Calculated properties

bare Ru(0001) slab, reaction Ru(tmm)(CO)3 → C7H5O3Ru* + H* (by C-H scission; Ru(tmm)(CO)3 = tricarbonyl(trimethylenemethane)ruthenium) at a full inhibitor layer of acetylacetone (enol) (bound by Hacac → C5H7O2* + ½ H2; 2.5 per nm²), supercell area 1.57 nm², p_gas = 10 Pa / transition-state theory on r2SCAN+rVV10 (remark: not checked against measurements; with estimated vibrations) / log10 of the first-order pre-exponential factor for reaction of the adsorbed species in s⁻¹ at 250 °C: 12.5 / decadic logarithm of the rate coefficient in s⁻¹ for reaction out of the adsorbed state at 250 °C: -3.8
non-crystalline SiO2 with 4.1 surface OH groups per square nanometer, reaction [CHO2]* + Hf(NMe2)4 → NMe2* + [CHO2]Hf(NMe2)3 (Hf(NMe2)4 = tetrakis(dimethylamido)hafnium) at a full inhibitor layer of HCOOH (bound by HCOOH + OH* → CHO2* + H2O; 4.1 per nm²), supercell area 1.45 nm², p_gas = 10 Pa / transition-state theory on r2SCAN+rVV10 (remark: not checked against measurements; an unconfirmed saddle; one patch of a glass that a learned potential made; the slab has a lower form; with estimated vibrations) / log10 of the first-order pre-exponential factor for reaction of the adsorbed species in s⁻¹ at 250 °C: 13.1 / decadic logarithm of the rate coefficient in s⁻¹ for reaction out of the adsorbed state at 250 °C: 2.5